Computed values

[r2SCAN+U] MgInNpCl6 in P-31c: magnitude of the Np spin magnetic moment with spin-orbit coupling = 3.58 μB, net spin moment μ_S from a spin-orbit calculation = 3.88 μB per formula unit
[r2SCAN+U] tetragonal Sr2YbCu2O4Cl2 in I4/mmm, no. 139: magnitude of the Yb spin magnetic moment with spin-orbit coupling = 0.59 μB, magnitude of the Cu spin magnetic moment with spin-orbit coupling = 0.32 μB
[r2SCAN+rVV10] rhombohedral Tl3PaPu3S8 in R-3m, no. 166: magnitude of the Pa spin magnetic moment with spin-orbit coupling = 0.69 μB, magnitude of the Pu spin magnetic moment with spin-orbit coupling = 4.57 μB
[r²SCAN] tetragonal NaCmNb4O12 in I4/mmm, no. 139: absolute local spin moment on curium including SOC = 6.47 μB
[r²SCAN] tetragonal Ti2AuGa in P4/mmm, no. 123: magnitude of the Ti spin magnetic moment with spin-orbit coupling = 0.76 μB, net spin moment μ_S from a spin-orbit calculation = 1.84 μB per formula unit
[r2SCAN+rVV10] rhombohedral Ag2TcI6 in R-3, no. 148: magnitude of the Tc spin magnetic moment with spin-orbit coupling = 2.22 μB
[r2SCAN+U] monoclinic HgNiPuO6 in C2/c, no. 15: magnitude of the Ni spin magnetic moment with spin-orbit coupling = 1.01 μB, magnitude of the Pu spin magnetic moment with spin-orbit coupling = 1.02 μB
[r2SCAN+U+rVV10] TlHgCoCl5 in C2/c: magnitude of the Co spin magnetic moment with spin-orbit coupling = 2.58 μB
[r2SCAN+U] trigonal CrVWO6 in P-31c, no. 163: magnitude of the Cr spin magnetic moment with spin-orbit coupling = 2.41 μB, magnitude of the V spin magnetic moment with spin-orbit coupling = 1.59 μB, net spin moment μ_S from a spin-orbit calculation = 5.00 μB per formula unit
[r²SCAN] 6H-perovskite Ba3YIr2O9: magnitude of the Ir spin magnetic moment with spin-orbit coupling = 0.13 μB, net spin moment μ_S from a spin-orbit calculation = 0.71 μB per formula unit
[r²SCAN] tetragonal Ta2CoB2 in P4/mbm, no. 127: magnitude of the Co spin magnetic moment with spin-orbit coupling = 1.63 μB
[r²SCAN] trigonal ordered Rb1.5Na0.5OsO4 in P-3m1, no. 164: magnitude of the Os spin magnetic moment with spin-orbit coupling = 0.64 μB, magnitude of the O spin magnetic moment with spin-orbit coupling = 0.17 μB